Simulation summary

Ba3MnSb2O9 (space group P-3m1) | r²SCAN+U | Ba phonon band center: 110 cm^-1 | Mn phonon band center: 200 cm^-1 | Sb phonon band center: 234 cm^-1 | O phonon band center: 372 cm^-1
BiCu2O2(AsO4) (space group Pnma) | DFT-r2SCAN | Bi phonon band center: 104 cm^-1 | Cu phonon band center: 211 cm^-1 | As phonon band center: 321 cm^-1 | O phonon band center: 440 cm^-1
vacancy-ordered double perovskite caesium zirconium chloride | r²SCAN+rVV10 | Cs phonon band center: 55 cm^-1 | Zr phonon band center: 179 cm^-1 | Cl phonon band center: 161 cm^-1
K-jarosite (KFe3(SO4)2(OH)6) | r²SCAN+U | K phonon band center: 132 cm^-1 | Fe phonon band center: 248 cm^-1 | H phonon band center: 1662 cm^-1 | S phonon band center: 678 cm^-1 | O phonon band center: 477 cm^-1
AgScTe2O8 (space group Cmmm, orthorhombic) | DFT-r2SCAN | average phonon frequency: 347 cm^-1 | θD (from mean phonon frequency): 666 K | width of the largest phonon bandgap: 35 cm^-1 | zero-point energy correction: 64.6 meV atom⁻¹ | specific heat capacity at constant volume cV (T = 298 K): 0.432 kJ/(kg K)
MgInAlSe4 (space group I-4) | r²SCAN+rVV10 | Mg phonon band center: 247 cm^-1 | In phonon band center: 126 cm^-1 | Al phonon band center: 316 cm^-1 | Se phonon band center: 143 cm^-1
CaCuO2 (space group P4/mmm, tetragonal) | DFT-r2SCAN | Ca phonon band center: 212 cm^-1 | Cu phonon band center: 225 cm^-1 | O phonon band center: 368 cm^-1
Na3Ni(CO3)(PO4) (sodium nickel carbonophosphate) (space group P2_1/m, monoclinic) | r²SCAN+U | Na phonon band center: 190 cm^-1 | Ni phonon band center: 215 cm^-1 | C phonon band center: 1012 cm^-1 | P phonon band center: 646 cm^-1 | O phonon band center: 501 cm^-1
Pa2N3Cl (space group C2/m, monoclinic) | r²SCAN+rVV10 | Pa phonon band center: 141 cm^-1 | N phonon band center: 465 cm^-1 | Cl phonon band center: 166 cm^-1
Ga2TeSeS (space group Cc, monoclinic) | r²SCAN+rVV10 | Ga phonon band center: 171 cm^-1 | Te phonon band center: 116 cm^-1 | Se phonon band center: 151 cm^-1 | S phonon band center: 233 cm^-1
Ti6CO2 (space group P-31m, trigonal) | DFT-r2SCAN | Ti phonon band center: 237 cm^-1 | C phonon band center: 567 cm^-1 | O phonon band center: 432 cm^-1
Zn2SeS (space group P3m1, trigonal) | DFT-r2SCAN | Zn phonon band center: 148 cm^-1 | Se phonon band center: 167 cm^-1 | S phonon band center: 264 cm^-1
LaAu (space group Cmcm, orthorhombic) | DFT-r2SCAN | La phonon band center: 90 cm^-1 | Au phonon band center: 67 cm^-1
Mn3Ni2 (space group P4/mmm, tetragonal) | DFT-r2SCAN | Mn phonon band center: 198 cm^-1 | Ni phonon band center: 196 cm^-1
CsICl2 (cesium dichloroiodate) (space group R-3m, rhombohedral) | r²SCAN+rVV10 | Cs phonon band center: 50 cm^-1 | I phonon band center: 87 cm^-1 | Cl phonon band center: 143 cm^-1
PrBr3 (praseodymium tribromide) (space group P6_3/m, hexagonal) | r²SCAN+rVV10 | Pr phonon band center: 107 cm^-1 | Br phonon band center: 115 cm^-1
Sc2Co21B6 (space group Fm-3m, cubic) | DFT-r2SCAN | Sc phonon band center: 239 cm^-1 | Co phonon band center: 210 cm^-1 | B phonon band center: 486 cm^-1
ScBe5 (space group P6/mmm, hexagonal) | DFT-r2SCAN | Sc phonon band center: 231 cm^-1 | Be phonon band center: 490 cm^-1
Er2CdS4 (space group Fd-3m) | DFT-r2SCAN | Er phonon band center: 105 cm^-1 | Cd phonon band center: 99 cm^-1 | S phonon band center: 238 cm^-1
thallium indium sulfide-III (space group P6_3/mmc, hexagonal) | DFT-r2SCAN | Tl phonon band center: 42 cm^-1 | In phonon band center: 114 cm^-1 | S phonon band center: 205 cm^-1
Li2Fe3SnO8 (space group Cc, monoclinic) | r²SCAN+U | average phonon frequency: 375 cm^-1 | θD (from mean phonon frequency): 720 K | width of the largest phonon bandgap: 28 cm^-1 | zero-point energy correction: 69.8 meV atom⁻¹ | specific heat capacity at constant volume cV (T = 298 K): 0.614 kJ/(kg K)
SrMnN2 (space group P21/c) | DFT-r2SCAN | Sr phonon band center: 124 cm^-1 | Mn phonon band center: 287 cm^-1 | N phonon band center: 431 cm^-1
CsTiCl3 (cesium trichlorotitanate(III)) (space group C2/m, monoclinic) | r²SCAN+U+rVV10 | Cs phonon band center: 52 cm^-1 | Ti phonon band center: 205 cm^-1 | Cl phonon band center: 162 cm^-1
ZrTe (space group P-6m2) | DFT-r2SCAN | average phonon frequency: 152 cm^-1 | θD (from mean phonon frequency): 291 K | width of the largest phonon bandgap: 0 cm^-1 | zero-point energy correction: 28.3 meV atom⁻¹ | specific heat capacity at constant volume cV (T = 298 K): 0.217 kJ/(kg K)
BaCaAg2As2 (space group P-3m1, trigonal) | r²SCAN+rVV10 | Ba phonon band center: 86 cm^-1 | Ca phonon band center: 158 cm^-1 | Ag phonon band center: 94 cm^-1 | As phonon band center: 136 cm^-1
KFeS2 (potassium iron disulfide) (space group C2/c, monoclinic) | DFT-r2SCAN | K phonon band center: 92 cm^-1 | Fe phonon band center: 217 cm^-1 | S phonon band center: 222 cm^-1
Ta2Ru3Sn2 (space group R3m, rhombohedral) | DFT-r2SCAN | Ta phonon band center: 134 cm^-1 | Ru phonon band center: 194 cm^-1 | Sn phonon band center: 163 cm^-1
Na4FePtO6 (space group C2, monoclinic) | r²SCAN+U | Na phonon band center: 232 cm^-1 | Fe phonon band center: 218 cm^-1 | Pt phonon band center: 186 cm^-1 | O phonon band center: 402 cm^-1
C7H6CuN4 (space group Cmcm, orthorhombic) | r²SCAN+rVV10 | Cu phonon band center: 223 cm^-1 | C phonon band center: 867 cm^-1 | N phonon band center: 745 cm^-1 | H phonon band center: 1642 cm^-1
MoP (space group I41md) | DFT-r2SCAN | Mo phonon band center: 206 cm^-1 | P phonon band center: 346 cm^-1
Ca3Cr2Si3O12 (space group Ia-3d, cubic) | r²SCAN+U | Ca phonon band center: 239 cm^-1 | Cr phonon band center: 322 cm^-1 | Si phonon band center: 577 cm^-1 | O phonon band center: 505 cm^-1
langasite-type barium niobium gallium silicate | DFT-r2SCAN | Ba phonon band center: 104 cm^-1 | Ga phonon band center: 247 cm^-1 | Nb phonon band center: 244 cm^-1 | Si phonon band center: 586 cm^-1 | O phonon band center: 456 cm^-1